## monoclinic HfO2, Sr replacing Hf adjacent to an O vacancy (Sr_Hf–V_O), charge -2, on the O site with 3 Hf at 2.04 to 2.14 Å
r2SCAN results
remark: the vacancy's electrons may be shared out unevenly
net atomic charge from Bader analysis for one O atom 2.9 Å from the center of the defect: -1.32 e
mean Bader charge per atom for 2 O atoms lying 3.1 Å from the defect center: -1.31 e
mean Bader charge per atom for 3 O atoms lying 3.3 Å from the defect center: -1.36 e
net atomic charge from Bader analysis for one O atom 3.5 Å from the center of the defect: -1.38 e
net atomic charge from Bader analysis for one Hf atom 3.8 Å from the center of the defect: 2.64 e
net atomic charge from Bader analysis for one O atom 3.9 Å from the center of the defect: -1.36 e

## surface-hydroxylated (0001) α-Al2O3 (areal density of bridging OH = 15.3 nm⁻²), surface O atom (bonded to 2 Al, and to Co of the adsorbate; accepting an H bond from O; 0.1 Å below the adsorbate-free surface's top heavy atom) beside the adsorbed product of the step O-H* + CoCp2 → O-Co(C5H5)* + CpH, coverage 0.73 per nm²
r2SCAN on r2SCAN+rVV10 geometries results
remark: the program warned about the relaxation's electronic state; the product may have lower forms
Q_Bader of O (ground state): -1.50 e
final-state Bader charge of O, including the core-hole charge: -0.88 e

## bare (010) face of beta-Ga2O3, O atom (in CHO2; bonded to C, and to Ga of the surface; one of 2 alike) of reacted HCOOH (split into CHO2 (on Ga) and H (on O)), coverage 0.73 per nm²
r2SCAN on r2SCAN+rVV10 geometries results
remark: the surface is metastable, as it has a lower form; other products may be lower
Q_Bader of O (ground state): -1.22 e
final-state Bader charge of O, including the core-hole charge: -0.70 e
change in adsorbate Bader electron population from the ground state to the core-hole state (overestimates electron transfer): 0.23
range (max − min) of O 1s shifts over like atoms in the initial-state approximation: 0.25 eV